According to GGA-PBE, the point defect Au_Pd in iron palladium (FePd) (R-3m) (1 in 16) has a cell parameter a of 2.719 Å, a lattice constant c of 13.09 Å, a mean distance between the dopant and its 12 nearest neighbours of 2.723 Å and a ΔV_atom/V_atom of 0.543 %.

According to r²SCAN, W5Mo (Cmmm) has a cell parameter a of 3.169 Å, a lattice constant b of 4.487 Å, a lattice constant c of 13.44 Å, a density of 17.64 g/cc, an average distance from each atom to its closest neighbor of 2.743 Å and a minimum atomic pair distance r_min of 2.740 Å.

According to GGA-PBE, the (110) surface of ZrMnAuIn (P4mm) (4.9 Å film) has an average distance from each atom to its closest neighbor of 2.735 Å, a z_max − z_min of the slab's atomic positions of 3.470 Å and a minimum atomic pair distance r_min of 2.614 Å.

At the GGA-PBE level, the (100) surface of SrCaTi2O6 (I-42m) (5.4 Å film) shows a calculated bandgap energy of 3.28 eV.